First-principles data

[PBEsol on HSE06 geometries] wurtzite GaN (space group P63mc), Ge on Ga's site next to a vacancy of N, charge +1, spin 1/2, about C3v symmetry, nucleus: Ga with 3 N at 1.94 Å, 3.19 Å from the atom with the most spin, mean of 3 alike (remark: the isotropic part lacks core polarization): isotropic ⁶⁹Ga hyperfine coupling a = 289 MHz, axial ⁶⁹Ga hyperfine coupling b (A∥ = a + 2b) = 15.2 MHz